{"compound": "ZrSnS2Se2", "space_group": "Cm, #8", "system": "point defect S_i^{×}, 24-atom cell, from the pure elements", "method": "PBEsol", "formation energy [eV]": -0.05}
{"compound": "Ti2ZnSn", "space_group": "P4/mmm, #123", "system": "point defect V_Ti^{×}, 32-atom cell, from the pure elements", "method": "PET-MAD-S 1.6 (machine-learned potential)", "formation energy [eV]": 1.45}
{"compound": "Hf2Cr3Ir", "space_group": "P6_3/mmc, #194", "system": "point defect V_Ir^{×}, 36-atom cell, from the pure elements", "method": "r²SCAN+rVV10", "remark": "doubtful: it includes the strain energy of another functional's geometry", "formation energy [eV]": 5.42}
{"compound": "In3Se4", "system": "neutral Se vacancy (6-fold site) in a sheet, 28-atom cell, In-rich", "method": "rev-vdW-DF2", "remark": "doubtful: it includes the strain energy of another functional's geometry", "formation energy [eV]": 1.06}
{"compound": "Cs2SrMnBr6", "space_group": "P-3m1, #164", "system": "point defect V_Cs^{×}, 30-atom cell, from the pure elements", "method": "PBEsol", "formation energy [eV]": 3.62}
{"compound": "V8GaC4", "space_group": "P-1", "system": "neutral V vacancy (site 2 of 4), 26-atom cell, from the pure elements", "method": "PBEsol", "formation energy [eV]": 3.82}
{"compound": "HfZr3NbN5", "space_group": "R3m, #160", "system": "point defect V_Zr^{×} (site 1 of 3), 30-atom cell, from the pure elements", "method": "r2SCAN", "formation energy [eV]": 2.08}
{"compound": "Na2LaSbTe4", "space_group": "P2/m, #10", "system": "point defect La_Na^{×} (site 1 of 2), 32-atom cell, from the pure elements", "method": "PBEsol", "formation energy [eV]": -0.40}